Computed values

crystal & symmetry & case & method & result & measured \\
\hline
tetragonal RbNa$_2$CuO$_2$ & I4mm, No. 107 & - & PBEsol & static refractive index n(0) averaged over directions 1.870 & - \\
monoclinic Ge$_2$SeS$_2$ & Cc, No. 9 & - & PBEsol & static refractive index n(0) averaged over directions 2.584 & - \\
rhombohedral yttrium orthoaluminate & R32, No. 155 & - & PBEsol & static refractive index n(0) averaged over directions 1.993; birefringence n$_∥$ − n$_⊥$ relative to the optic axis -0.080 & YAlO3 (Pnma): refractive index 1.95, size of the birefringence 0.017 (single crystal, at 589 nm) \\
monoclinic K$_2$Na$_2$ZrS$_3$Se & Cm, No. 8 & - & PBEsol & static refractive index n(0) averaged over directions 1.747 & - \\
monoclinic magnesium metavanadate & C2/m, No. 12 & -3.6% uniaxial strain along [100] & PBEsol & static refractive index n(0) averaged over directions 2.057 & - \\
rhombohedral KAlS$_2$ & R$\bar{3}$m, No. 166 & - & PBEsol & static refractive index n(0) averaged over directions 2.264; birefringence n$_∥$ − n$_⊥$ relative to the optic axis -0.205 & - \\
orthorhombic Ba$_4$SbI$_4$Cl & Immm, No. 71 & - & r2SCAN & static refractive index n(0) averaged over directions 2.042 & - \\
Al7P6As & R3m & - & PBEsol & static refractive index n(0) averaged over directions 2.909; birefringence n$_∥$ − n$_⊥$ relative to the optic axis 0.000 & - \\
trigonal YAlWO$_6$ & P312, No. 149 & - & PBEsol & static refractive index n(0) averaged over directions 2.134; birefringence n$_∥$ − n$_⊥$ relative to the optic axis -0.095 & - \\
CaMgTl2Br3Cl3 & P1 & - & N12 & static refractive index n(0) averaged over directions 1.934 & - \\
Sr3S2Te & P-3m1 & - & PBEsol & static refractive index n(0) averaged over directions 2.339; birefringence n$_∥$ − n$_⊥$ relative to the optic axis -0.035 & - \\
CsInS2 & I-4m2 & - & PBEsol & static refractive index n(0) averaged over directions 2.274 & - \\